When monoclinic SnAlGe2C3N in Pm, No. 6 is calculated with HISS, the volume is 12.4 Å³/atom.
When hexagonal ZrSc3 in P-6m2, No. 187 is calculated with HSE06, the computed band gap is 0.00 eV.